Simulation summary

amorphous indium gallium zinc oxide with an atomic ratio of In:Ga:Zn = 3:1:1, O atom (bonded to 2 In and 2 Zn; 2.65 Å from the defect) at an O vacancy holding two H (charge +2; as one H on metal and a hydroxyl; the missing O was bonded to 3 In and 1 Zn; nearest metals In at 2.1 Å, In at 2.2 Å, Zn at 2.7 Å, In at 2.7 Å and Zn at 2.9 Å)
functional: r2SCAN meta-GGA
remark: not checked against measurements; a learned potential made the glass; without the cell's charged background, about 0.2 eV higher per unit of positive charge; with the core hole its sign may differ
initial-state O 1s binding-energy shift (relative to its element's mean in the defect-free film): 0.63 eV
initial-state O 1s binding-energy shift (relative to the same atom without the defect): 0.28 eV

regular silicon-silicon bond near the interface of SiO2 on Si0.5Ge0.5(001) biaxially strained to match silicon, 1.6 Å into the Si0.5Ge0.5 from interface 1, total charge 0, reaction: Si-Si + HCl → Si-Cl + H-Si
functional: RPBE
remark: one path at one site in one model; more than one step, with one saddle converged; not checked against measurements
energy of the transition state relative to the neutral site alone and HCl in the gas: 2.60 eV

the reaction Al(CH3)Cl* → Al(CH3)* + Cl* on Al/Cu-terminated η2-CuAl(001) (axes b < c < a)
functional: r2SCAN+rVV10//rev-vdW-DF2
remark: the same calculation in rev-vdW-DF2 missed its lab check
activation barrier from the adsorbed reactant: 0.64 eV

GaSb (F-43m, cubic), in uniaxial strain normal to (110), lateral lattice held
functional: r2SCAN meta-GGA
strain energy (at 18% tensile strain): 208.3 meV/atom
strain energy (at 21% tensile strain): 265.5 meV/atom
strain energy (at 24% tensile strain): 324.3 meV/atom
strain energy (at 27% tensile strain): 383.6 meV/atom
strain energy (at 30% tensile strain): 441.9 meV/atom

gaseous Mg(EtCp)(OH), name: (ethylcyclopentadienyl)(hydroxo)magnesium
functional: binary-encounter-Bethe (BEB) theory on Hartree-Fock orbitals with an ωB97M-V threshold
remark: this method missed its lab check
peak total electron-impact ionization cross section: 19.8 Å²

amorphous indium gallium zinc oxide with an atomic ratio of In:Ga:Zn = 2:3:1, In atom (bonded to 5 O at 2.08 to 2.16 Å), defect-free, quenched sample 8
functional: LAK on r2SCAN geometries
remark: such values missed their lab check, which had only other elements; a learned potential made the glass
quadrupole coupling C_Q of ¹¹⁵In: 288 MHz

Co (Fm-3m), in shear on (111) along [1-10], other stresses relaxed
functional: RPBE
remark: not checked against measurements
engineering shear strain at the peak stress: 12.2 %

CuAl2 (I4/mcm, tetragonal), random substitution of copper by iridium, 2.9 per 100 lattice sites, or 9% of the Cu sites
functional: DFT (PBEsol)
density: 4.88 g/cm³
volume change from the perfect crystal with as many sites (uncertain by 0.5 points or more): 0.7 %

AuAl2 (Fm-3m), La migration by the vacancy mechanism, on Al's site, paired with a vacancy of Al
functional: PBEsol on r2SCAN geometries
remark: not checked against measurements
solute-vacancy binding energy (positive if they attract): 1.79 eV

removal of one fluorine atom from an isolated WF2Cl4 molecule to leave WFCl4
functional: CCSD(T)//ωB97X-D3(BJ)
remark: not checked against measurements; some of this molecule's thresholds have a large triples correction
bond dissociation energy at 0 K: 3.89 eV

near-interface H interstitial in the o-HfO2(100)/a-SiO2 stack, 6.4 Å into the amorphous SiO2 from interface 1, bonded to 1 O at charge +1, bonded to 1 Si at charge -1
functional: TASK
remark: one site in one model; a metastable level in HSE06; the H stays a proton, with its electrons on the stack's own atoms; the same calculation in HSE06 missed its lab check
transition level above valence band of orthorhombic HfO2 (+1/0): 3.71 eV

Ge (Fd-3m, cubic), Ge-site Ag impurity at the 90-degree Shockley partial dislocation, Burgers vector 1/6⟨112⟩, line along ⟨110⟩, glide plane (111), core structure: glide set, with the single-period reconstruction, one defect per 16.1 Å of line
functional: r2SCAN meta-GGA
remark: not checked against measurements
transition level above the bulk valence band (0/-1, at the core): 0.12 eV
transition level above the bulk valence band (+1/0, in the bulk): 0.04 eV
transition level above the bulk valence band (0/-1, in the bulk): 0.13 eV

zinc-blende CdS, Pt_i center
functional: DD-RSH-CAM
distance from the Pt atom to its nearest neighbour, S (charge +2): 2.45 Å
distance from the Pt atom to its nearest neighbour, S (charge +1): 2.22 Å
distance from the Pt atom to its nearest neighbour, S (charge 0): 2.28 Å

clean Au(111), ordered monolayer of the carboxylic acid C3H6O2 (R-COOH → RCOO* + ½ H2, R = ethyl), 5.49 molecules per nm², 2 per cell
functional: BEEF-vdW on rev-vdW-DF2 geometries
remark: this kind of calculation missed its lab check; such changes were mostly too negative; without the herringbone reconstruction
change in work function on coating: -0.63 eV

Ta (Im-3m, cubic), substitutional Ag on the Ta site at the 1/2⟨111⟩ edge dislocation, Burgers vector 1/2⟨111⟩, line along ⟨112⟩, glide plane (110), one defect per 8.0 Å of line
functional: r2SCAN on PBEsol geometries
remark: this method missed its lab check
binding energy to the dislocation (positive if they attract): 0.18 eV

In diffusing along the (11-22)[1-100] STGB of hcp Ru
functional: RPBE
remark: the same calculation in r2SCAN missed its lab check
segregation energy from its most stable site in bulk Ru (negative if bound): -0.57 eV

anatase TiO2 (I41/amd, tetragonal), N_O center, net spin 1 μB at charge 0 and 0 μB at charge -1
functional: HISS + one-dimensional multiphonon theory with HSE06 coupling
remark: one charge is never the lowest (negative U); other routes probably dominate; depends on where the coupling is taken; such values missed their lab check badly, and real capture can be far faster
direct multiphonon capture cross-section at 300 K (electron capture at charge 0): 4.3e-19 cm²

the reaction SiH3N(CH3)2* → SiH2N(CH3)2* + H* on Si-terminated Mo3Si(110) precovered with 3.7 N(CH3)2 per nm², 1.35 nm² cell
functional: harmonic transition-state theory on r2SCAN+rVV10//rev-vdW-DF2
remark: the same calculation in rev-vdW-DF2 missed its lab check on clean surfaces' barriers; the layer rearranges into a higher form than its reference, and a lower one may exist; the search may have missed a lower arrangement of the layer; may be too fast, as any rise to the separated fragments isn't counted
log10 of the forward rate constant in s⁻¹ (200 °C): 11.4
log10 of the forward rate constant in s⁻¹ (300 °C): 11.8
log10 of the forward rate constant in s⁻¹ (400 °C): 12.0

hydroxylated α-Al2O3(0001), with 15.3 bridging OH per nm², C atom (in a molecule with no bond to the surface; bonded to 3 H and O; one of 3 alike) of intact adsorbed SiPh(OMe)3, coverage 0.73 per nm²
functional: PBEsol ΔSCF on r2SCAN+rVV10 geometries
remark: not checked against measurements
core-level C 1s binding-energy shift (relative to C bonded to 3 H and O in gaseous SiPh(OMe)3): -0.66 eV

interstitial O near the interface of amorphous HfO2 on amorphous InGaZn4O7, 0.1 Å into the amorphous InGaZn4O7 from interface 2, bonded to 2 O at charge +2, bonded to 1 Ga + 1 Hf + 1 Zn at charge -2
functional: TASK
remark: one site in one model; the same calculation in HSE06 missed its lab check
transition level above valence band of amorphous InGaZn4O7 (+1/0): 1.11 eV

reaction PtCl2(CO)2* → PtCl2(CO)* + CO* on Si-terminated PtSi(011) (axes b < a < c) precovered with 3.8 N(CH3)2 per nm², 1.58 nm² cell
functional: r2SCAN+rVV10//rev-vdW-DF2
remark: the same calculation in rev-vdW-DF2 missed its lab check on clean surfaces' barriers; DFT didn't follow the whole path; it binds differently on the clean surface; the clean surface's value is doubtful
energy of the transition state less that on the clean surface, both relative to the gas: 1.14 eV

MoP (P-6m2, hexagonal), freestanding 3.02 nm (0001) film, 19 atomic layers, both faces Mo-terminated, with 5.5 H atoms/nm² adsorbed in an ordered layer on the top face, 300 K, current along [11-20], by projection on atomic spheres
functional: r2SCAN meta-GGA
share of the ballistic conductance (on the adsorbed H): 0.1 %
share of the ballistic conductance (layer 1 from the top, Mo): 13.1 %
share of the ballistic conductance (layer 2 from the top, P): 0.6 %
share of the ballistic conductance (layer 3 from the top, Mo): 9.9 %
share of the ballistic conductance (layer 4 from the top, P): 0.6 %
share of the ballistic conductance (layer 5 from the top, Mo): 8.3 %

polar Pca2₁ phase of Hf0.5Zr0.5O2 with 6.25 cat.% Sc and Cl on 3.12% of anion sites, stress-free, one quasi-random Hf15Zr15Sc2O62Cl2 cell, single domain, axis 1 the long one and 3 along the polarization as counted from fluorite
functional: DFT-LDA
remark: not checked against measurements
elastic constant C44: 85 GPa
elastic constant C55: 92 GPa
elastic constant C66: 128 GPa

a-InGaZnO4 (6.9 OH/nm²), surface O atom (bonded to Zn and Ga, and to Ga of the adsorbate; 0.5 Å below the adsorbate-free surface's top heavy atom) beside intact adsorbed Ga(NMe2)3, coverage 0.86 per nm²
functional: r2SCAN ΔSCF on r2SCAN+rVV10 geometries
remark: its lab check passed, but had no case like this; one small patch, and a learned potential made the glass; the surface is metastable, as it has a lower form; a bond of the surface opens
core-level O 1s binding energy (from the vacuum level of the adsorbate-free surface, calibrated to one measured line): 535.06 eV
core-level O 1s binding-energy shift (relative to the substrate's own line): 0.52 eV
initial-state part of the O 1s shift (relative to the substrate's own line): 0.05 eV
final-state (screening) part of the O 1s shift (relative to the substrate's own line): 0.47 eV

reaction Ti(CH3CH(CH3)O)4* → Ti(CH3CH(CH3)O)3* + CH3CH(CH3)O* on Si-terminated C54-TiSi2(111) precovered with 3.3 N(CH3)2 per nm², 1.82 nm² cell
functional: RPBE//rev-vdW-DF2
remark: only an estimate, as no saddle converged
energy of the transition state relative to the gas-phase reactant: 3.02 eV

(Li, Ti)-codoped w-GaN with Li on 2.08% and Ti on 4.17% of cation sites, stress-free, one quasi-random Ga45Ti2LiN48 cell, lowest unconstrained path found for polarization reversal in 48 formula units
functional: DFT-LDA
remark: not checked against measurements
switching barrier: 111.4 meV per formula unit

SiH2I2* dissociation into SiHI2* and H* on Si-terminated NiSi2(111) with 6.1 preadsorbed I atoms per nm², 1.15 nm² cell
functional: RPBE//rev-vdW-DF2
remark: not checked against measurements
reaction energy (each species adsorbed separately): 0.83 eV

C2H4 on clean GaN(10-10), coverage 1.01 per nm², intact
functional: RPBE-D3//r2SCAN+rVV10
remark: not checked against measurements
adsorption energy (negative if bound): -1.50 eV

Si vacancy near the Si4O5N2/Si(001) interface, 7.7 Å into the Si from interface 1, at a site bonded to 4 Si
functional: HSE06 hybrid DFT
remark: one site in one model; this method missed its lab check
isotropic Si-29 hyperfine coupling of the atom with the most spin (charge state -1): -333.4 MHz

gallium zinc oxide (amorphous, 1 Ga per 1 Zn), Zn atom (bonded to 4 O; 3.53 Å from the defect) at interstitial H (charge +1; as a hydroxyl; nearest metals Ga at 2.4 Å, Ga at 2.4 Å, Zn at 2.5 Å, Zn at 2.6 Å and Zn at 2.9 Å)
functional: r2SCAN meta-GGA
remark: not checked against measurements; a learned potential made the glass; without the cell's charged background, about 0.2 eV higher per unit of positive charge; with the core hole its sign may differ
initial-state Zn 1s binding-energy shift (relative to its element's mean in the defect-free film): 0.05 eV
initial-state Zn 1s binding-energy shift (relative to the same atom without the defect): 0.01 eV

H interstitial in amorphous In-Zn-O (In:Zn = 5:1), 174-atom sample no. 3, Fermi level at the conduction band minimum, against ½H2
functional: HSE06 (relaxed in HSE06)
remark: a learned potential made the glass; the activation energy is too high, to judge by measurements; corrected for the glass's own relaxation
lowest formation energy plus long-range migration barrier (charge +1): -0.55 eV

amorphous indium gallium zinc oxide with an atomic ratio of In:Ga:Zn = 5:1:6, Zn atom (bonded to 4 O; 2.74 Å from the defect) at interstitial H (charge -1; as H on metal; nearest metals In at 1.8 Å, Ga at 2.2 Å, Zn at 2.6 Å, Zn at 2.7 Å and Ga at 2.9 Å)
functional: LAK on r2SCAN geometries
remark: such values missed their lab check; a learned potential made the glass; usually not the lowest form at this charge
quadrupole coupling C_Q of ⁶⁷Zn: -25.3 MHz